Calculations on an YNbN2(010) slab (Pnma, no. 62) (6.5 Å thick film) with r2SCAN meta-GGA yield an average DOS within approximately ±0.2 eV of the Fermi level of 0.466 states/eV per atom.
With DFT (PBEsol), we obtain for a SrIn8(100) slab (I4/mmm, no. 139) (4.9 Å thick film) (remark: doubtful) an average DOS within approximately ±0.2 eV of the Fermi level of 0.842 states/eV per atom.